ilmenite-type zinc metagermanate (space group R$\bar{3}$), Al-for-Ge substitution, 1 in 8; PBEsol+D3 (remark: doubtful: the run may have ended in a false, metastable or unconverged electronic or spin state); M$_{tot}$ per cell: 0.000 Bohr magnetons; maximum site-projected spin moment: 0.000 Bohr magnetons